Task: estimate the r²SCAN ΔSCF result for an In atom (neighbours O at 2.13, 2.24, 2.25, 2.33 and 2.35 Å; H at 1.85 Å; nearest metal Ga at 3.10 Å; 1.85 Å from the defect) at an O vacancy holding one H (charge +1; as H on metal; the missing O was bonded to 3 In; nearest metals In at 1.9 Å, In at 2.2 Å, In at 2.3 Å, Ga at 2.9 Å and Ga at 3.5 Å) in InGaZnO4 (amorphous, quench rate = 3 K/ps) (remark: not checked against measurements; a learned potential made the glass; without the cell's charged background, about 0.2 eV higher per unit of positive charge).
Answer: EB(In 3d) − ⟨EB(In 3d, defect-free film)⟩ 0.28 eV

Task: estimate the r²SCAN ΔSCF result for an In atom (neighbours O at 2.07, 2.12, 2.16, 2.22, 2.42 and 2.48 Å; nearest metal Ga at 3.01 Å; 2.65 Å from the defect) at an O vacancy (charge +2; the missing O was bonded to 2 In and 1 Ga; nearest metals Ga at 2.5 Å, In at 2.5 Å, In at 2.6 Å, Ga at 2.7 Å and In at 3.4 Å) in amorphous In-Ga oxide (In:Ga = 1:1) (remark: not checked against measurements; a learned potential made the glass; without the cell's charged background, about 0.2 eV higher per unit of positive charge).
Answer: EB(In 3d) − ⟨EB(In 3d, defect-free film)⟩ 0.42 eV

Task: estimate the r²SCAN ΔSCF result for Sn_In in bixbyite In2O3 (charge +1, on the In site with 6 O at 2.18 Å, atom: In with 6 O at 2.12 to 2.27 Å, 3.4 Å from the defect) (remark: such values missed their lab check, which had only other elements).
Answer: indium 3d core-electron binding energy minus its value at the same site in the defect-free lattice 0.44 eV, In 3d binding energy minus its site-averaged value in the defect-free lattice 0.45 eV, initial-state contribution to the In 3d core-level shift relative to the same site in the perfect crystal 0.43 eV and ΔEB(In 3d) due to final-state effects (vs. the same site in the pristine host) 0.01 eV

Task: estimate the HSE06 ΔSCF on r²SCAN geometries result for an In atom (with a share of the trapped electrons; neighbours O at 2.15, 2.16, 2.16, 2.27 and 2.52 Å; nearest metal In at 3.09 Å; 1.73 Å from the defect) at an O vacancy (charge 0; the missing O was bonded to 3 In and 1 Zn; nearest metals In at 1.7 Å, In at 2.1 Å, Zn at 2.4 Å, In at 2.7 Å and Zn at 3.1 Å) in amorphous indium gallium zinc oxide with an atomic ratio of In:Ga:Zn = 4:2:3 (remark: not checked against measurements; a learned potential made the glass; it may ionize in a larger cell).
Answer: EB(In 3d) − ⟨EB(In 3d, defect-free film)⟩ -0.73 eV

Q: What does r²SCAN ΔSCF give for an In atom (neighbours O at 2.08, 2.17, 2.18, 2.25, 2.27 and 2.36 Å; nearest metal Ga at 3.17 Å) in amorphous InGaO_x (In/Ga = 1/2) (melt-quench model no. 1, without defects) (remark: not checked against measurements; a learned potential made the glass)?
A: The EB(In 3d) − ⟨EB(In 3d, defect-free film)⟩ is 0.30 eV.

Task: estimate the HSE06 ΔSCF on r²SCAN geometries result for an In atom (neighbours O at 1.99, 2.02, 2.09 and 2.16 Å; nearest metal In at 3.04 Å; 2.07 Å from the defect) at an O vacancy (charge +2; the missing O was bonded to 4 In; nearest metals In at 2.1 Å, In at 2.3 Å, In at 2.3 Å, In at 2.6 Å and Zn at 3.0 Å) in amorphous InZnO_x (In/Zn = 1/1) (remark: not checked against measurements; a learned potential made the glass; without the cell's charged background, about 0.2 eV higher per unit of positive charge).
Answer: EB(In 3d) − ⟨EB(In 3d, defect-free film)⟩ 0.33 eV

Task: estimate the r²SCAN ΔSCF result for Si_P in InP (charge -1, atom: In with 1 Si at 2.53 Å and 3 P at 2.58 Å, 2.5 Å from the defect) (remark: such values missed their lab check, which had only other elements; one k-point can split like atoms by about 0.3 eV).
Answer: In 3d XPS chemical shift relative to the defect-free host -0.61 eV, initial-state In 3d binding-energy shift with respect to the pristine crystal -0.55 eV and final-state contribution to the In 3d core-level shift relative to the perfect crystal -0.06 eV

Q: What does HSE06 ΔSCF on r²SCAN geometries give for a random atom in amorphous In-Ga-Zn oxide (In:Ga:Zn = 1:1:4) (defect-free) (remark: not checked against measurements; a learned potential made the glass)?
A: The ΔBE(In 3d) relative to the In mean in the defect-free film (max of 8 sites) is 0.36 eV, the site-to-site variation (1σ) in the In 3d core-level shift across 8 sites is 0.25 eV, the avg. ΔBE(O 1s) (32 sites, vs. mean O BE of the defect-free film) is -0.03 eV, the O 1s binding energy minus its mean over O atoms in the defect-free film, lowest of 32 sites is -0.67 eV, the ΔBE(O 1s) relative to the O mean in the defect-free film (max of 32 sites) is 0.86 eV and the site-to-site variation (1σ) in the O 1s core-level shift across 32 sites is 0.37 eV.

Task: estimate the LAK ΔSCF on r²SCAN geometries result for an In atom (neighbours O at 2.10, 2.11, 2.20 and 2.21 Å; H at 1.82 Å; nearest metal In at 3.24 Å; 1.82 Å from the defect) at an O vacancy holding one H (charge +1; as H on metal; the missing O was bonded to 1 In and 3 Zn; nearest metals Zn at 2.0 Å, Zn at 2.1 Å, Zn at 2.4 Å, In at 2.5 Å and In at 3.0 Å) in amorphous indium gallium zinc oxide with an atomic ratio of In:Ga:Zn = 3:1:1 (remark: not checked against measurements; a learned potential made the glass; without the cell's charged background, about 0.2 eV higher per unit of positive charge).
Answer: EB(In 3d) − ⟨EB(In 3d, defect-free film)⟩ 0.22 eV

Q: What does r²SCAN ΔSCF give for an In atom (with a share of the trapped electrons; neighbours O at 2.12, 2.17, 2.17, 2.33 and 2.47 Å; nearest metal In at 3.16 Å; 2.07 Å from the defect) at an O vacancy (charge 0; the missing O was bonded to 3 In and 1 Zn; nearest metals In at 1.7 Å, In at 2.1 Å, Zn at 2.3 Å, In at 2.4 Å and Zn at 3.3 Å) in amorphous indium gallium zinc oxide with an atomic ratio of In:Ga:Zn = 4:1:1 (remark: not checked against measurements; a learned potential made the glass; it may ionize in a larger cell)?
A: The EB(In 3d) − ⟨EB(In 3d, defect-free film)⟩ is -0.05 eV.

Q: What does LAK ΔSCF on r²SCAN geometries give for an In atom (with a share of the trapped electrons; neighbours O at 2.23, 2.23, 2.24 and 2.38 Å; nearest metal In at 2.81 Å; 4.25 Å from the defect) at interstitial H (charge -1; as a hydroxyl; nearest metals Zn at 2.3 Å, Ga at 2.5 Å, In at 2.7 Å, In at 2.7 Å and In at 2.7 Å) in amorphous indium gallium zinc oxide with an atomic ratio of In:Ga:Zn = 3:2:1 (remark: not checked against measurements; a learned potential made the glass; it may ionize in a larger cell; metals trap two of the electrons, and in HSE06 such forms are almost never as stable as charge +1; includes a lasting rearrangement of the glass; without the cell's charged background, about 0.2 eV higher per unit of positive charge)?
A: The EB(In 3d) − ⟨EB(In 3d, defect-free film)⟩ is -0.17 eV.

Task: estimate the r²SCAN ΔSCF on HSE06 geometries result for an In atom (bonded to 5 O at 2.04 to 2.27 Å; 2.3 Å from the defect's centre; 3.4 Å into the amorphous InGa3Zn2O8 from the interface) at an O vacancy (charge +2; 4.1 Å into the amorphous InGa3Zn2O8 from the interface) in a stack of amorphous HfO2 on amorphous InGa3Zn2O8 (remark: atoms' shifts narrowly missed their lab check; one small model of the interface; includes a wider rearrangement of the stack; atoms move off their sites).
Answer: ΔEB(In 3d) referenced to the average line position inside the a-InGa3Zn2O8 layer without the defect 0.89 eV

Task: estimate the r²SCAN ΔSCF result for an In atom (with a share of the trapped electrons; neighbours O at 2.16, 2.17 and 2.38 Å; nearest metal Zn at 2.71 Å; 5.19 Å from the defect) at interstitial H (charge -1; as a hydroxyl; nearest metals In at 2.5 Å, In at 2.7 Å, Zn at 2.8 Å, Zn at 2.8 Å and In at 2.9 Å) in amorphous indium gallium zinc oxide with an atomic ratio of In:Ga:Zn = 2:1:1 (remark: not checked against measurements; a learned potential made the glass; the structure isn't a minimum in HSE06; metals trap two of the electrons, and in HSE06 such forms are almost never as stable as charge +1; includes a lasting rearrangement of the glass; without the cell's charged background, about 0.2 eV higher per unit of positive charge).
Answer: EB(In 3d) − ⟨EB(In 3d, defect-free film)⟩ -0.31 eV